Simulation summary

When Ba1 Ca1 Pb1 (space group P4/nmm) is calculated with GGA-PBEsol, the lowest zone-center optical phonon frequency (negative if imaginary) is 45.49 cm-1.

We ran r2SCAN+rVV10 on Sn3Ge3Cl16 (space group P1) (+4.5% uniaxial strain along [100]) and found that its a-axis lattice constant is 6.614 Å, its lattice parameter b is 6.954 Å, its c is 13.02 Å, its mass per unit volume is 3.217 g/cm³, its mean nearest-neighbor separation is 2.361 Å and its shortest Ge nearest-neighbour distance is 2.184 Å.

When Cd5 Mg2 S5 Se2 (space group Cm) is calculated with TASK, the strong-absorption edge at α = 10 × 10⁴ cm⁻¹ is 4.082 eV, the optical reflectivity at a wavelength of 589 nm is 13.40 %, the index of refraction at 589 nm is 2.155, the absorption index k at 589 nm is 0.000, the index of refraction at 193 nm is 2.452 and the absorption index k at 193 nm is 0.959.

When Cu1 Ga2 Y4 Zn1 (space group R-3m) is calculated with PET-OMat-S (machine-learned potential), the E_f is -0.47 eV atom⁻¹.

We ran HLE17 on fcc Ar (space group Fm-3m) (remark: doubtful: the result may owe much to the strain of another method's geometry) and found that its average electron effective mass is 0.68 m_0. In the lab, Ar (Fm-3m) shows an electron mass of 0.45 m_e (solid, from Wannier series of CH3I impurity, impurity exciton spectra).

We ran HSE on Ba1 Pb3 S4 (space group Cmmm) and found that its calculated Eg^dir is 1.433 eV.

When Sn2S3Se (space group C2/m) is calculated with LDA (remark: doubtful: it includes the strain energy of another functional's geometry), the total energy with respect to the P-1-ordered phase is -0.530 meV per atom.

When Al4 As1 In1 Sb4 (space group Imm2) is calculated with GGA-PBEsol, the hole effective mass mh* harmonically averaged over directions is 0.155 m_0.